| Compound | System | Functional | Remark | Theoretical intrinsic coercivity from the steepest slope of the polarization-reversal path, forward [MV/cm] | Ideal coercive field from the steepest point of the switching energy profile, backward [MV/cm] |
|---|---|---|---|---|---|
| wurtzite AlN with Y on 33.3% of the cation sites | (0001) film at -2% biaxial strain, one quasi-random Al32Y16N48 cell, uniform polarization reversal through the layered hexagonal structure | r²SCAN+rVV10 | this method missed its lab check; real films switch at far lower fields | 39.5 | 39.3 |